Computed values

Task: estimate the r2SCAN meta-GGA result for Tm2CdGe2 (space group No. 127).
Answer: Re ε_r at 633 nm wavelength 9.7 and imaginary part of the dielectric function at 633 nm 18

Task: estimate the r2SCAN meta-GGA result for tetragonal erbium(III) phosphate.
Answer: electron DOS effective mass 2.0 m_0, conduction band effective density of states N_c at room temperature 7e+19 cm^-3, spacing of the two lowest CBs 0.13 eV, m_h* 3.0 m_0, hole DOS effective mass 4.1 m_0 and effective density of states in the valence band at room temperature 2.1e+20 cm^-3

Task: estimate the r2SCAN meta-GGA result for TlCaBiF6 (space group No. 163).
Answer: 6p-projected electron count per Bi site in the occupied bands 1.0, occupied Bi 6p band center relative to the valence band maximum -4.20 eV, 2p-projected electron count per F site in the occupied bands 5.7 and occupied F 2p band center relative to the valence band maximum -2.93 eV

Task: estimate the r2SCAN meta-GGA result for the 193Ir Mössbauer spectrum of Hf2Ir3Pt3 (space group Pmmm).
Answer: ⟨δ⟩ relative to Ir metal 0.12 mm/s

Q: What does r2SCAN meta-GGA give for Sr2Rh2Ge (space group No. 15)?
A: The ε_2 at 3 eV excluding the intraband (Drude) term is 8.6 and the ε_2 at 5 eV excluding the intraband (Drude) term is 4.3.

Q: What does r2SCAN meta-GGA give for AgAuNb2S4 (space group No. 164)?
A: The electric field gradient V_zz at Ag is -20.4 ×10²¹ V/m², the quadrupole asymmetry parameter for silver is 0.00, the electric field gradient V_zz at Nb is -5.42 ×10²¹ V/m², the quadrupole asymmetry parameter for niobium is 0.00, the Nb quadrupolar coupling magnitude is 41.9 MHz and the highest NQR transition frequency for Nb is 6.99 MHz.

Task: estimate the r2SCAN meta-GGA result for YAgS2 (space group No. 113).
Answer: effective mass of holes in the a–b plane 0.72 m_0 and effective mass of holes in the c direction 0.71 m_0

Q: What does r2SCAN meta-GGA give for La2NSe (space group R3m)?
A: The minimum lanthanum–nitrogen bond distance d_min is 2.58 angstrom and the minimum lanthanum–selenium bond distance d_min is 3.08 angstrom.

Task: estimate the r2SCAN meta-GGA result for YTi2 (space group Cmcm) (remark: With all its spins parallel, the crystal lies 20 meV per spin above this order in r2SCAN, which is far less than in the model. So its spins don't follow the model, and none of these values can be relied on).
Answer: average titanium spin moment with its induced spin polarisation included 0.85 μ_B

Task: estimate the r2SCAN meta-GGA result for Sm2Zn17 (space group R-3m).
Answer: absorption cross section per unit volume of a small sphere in water from 400 to 700 nm 8.8 μm²/μm³ and absorption cross section per unit volume of a small sphere in water from 700 to 1350 nm 4.3 μm²/μm³

Q: What does r²SCAN+U give for Rb4CeAc3O8 (space group No. 166)?
A: The calculated band gap is 1.10 eV.

Q: What does r2SCAN meta-GGA give for HfNb2Ga4 (space group No. 139)?
A: The 5d-projected electron count per Hf site in the occupied bands is 3.0, the centre of gravity of the occupied Hf 5d states with respect to the Fermi energy is -2.14 eV, the 4d-projected electron count per Nb site in the occupied bands is 4.4, the centre of gravity of the occupied Nb 4d states with respect to the Fermi energy is -2.38 eV, the 4s-projected electron count per Ga site in the occupied bands is 1.0 and the centre of gravity of the occupied Ga 4s states with respect to the Fermi energy is -7.30 eV.